First-principles data

| crystal | symmetry | functional | result |
|---|---|---|---|
| SiOS | R3̄ | r²SCAN | magnetic moment per atom 0.00 μB per atom |
| tetragonal VPbO₃ | - | r²SCAN+rVV10 | formation enthalpy -2.17 eV per atom |